Calculated properties

We ran PBEsol on CrHI (P63/mmc) (on the lattice of VHI) and found that its net spin moment is 1.33 μ_B/atom.
We ran PBEsol on Sr₃HfTi₂O₉ (P4/mmm, no. 123) (biaxial ε∥ = -1.6%, (110) plane) and found that its strain-induced change in total energy is 7.882 meV per atom and its mean biaxial stress (tension positive) is -6.208 GPa.
When InBr₃ (P2₁/c, no. 14) is calculated with rev-vdW-DF2, the average distance from the Br site to its first coordination shell is 2.576 Å.
We ran MACE-MPA-0 (machine-learned potential) on CuAu-ordered Ga₂PAs and found that its bulk modulus is 76 GPa.
When HfSi (Cmcm, no. 63) is calculated with PBE, the theoretical density is 8.536 g/cm3, the mean NN distance is 2.723 Å, the unit-cell parameter a is 3.738 Å, the b lattice parameter is 6.460 Å, the c lattice constant is 6.656 Å and the mean bond length between the Hf site and its 10 nearest neighbours is 3.046 Å. Experimentally, HfSi (FeB type, Pnma) has a density of 10.27 g/cm³.
When a 2D sheet of TiSSe is calculated with PET-OMat-S (machine-learned potential), the in-plane ⟨Y2D⟩ is 57.53 N/m.
When a sheet of Bi4O3Te3 is calculated with HSE06, the CBM depth below vacuum is 4.60 eV.
When NaAgO (I4/mmm, no. 139) (initial space group I4/mmm) is calculated with HSE06@PBE, the calculated band gap is 2.38 eV.